Sn₂Cu₉Mg (space group R3̄m)
functional: SCAN
remark: doubtful: it includes the strain energy of another functional's geometry
formation energy from the elements: 0.01 eV/atom